Simulation summary

RbScO₂ (I4̄2d), under an applied pressure of 3 GPa by r2SCAN meta-GGA → enthalpy with the P63/mmc phase taken as zero 101.0 meV/atom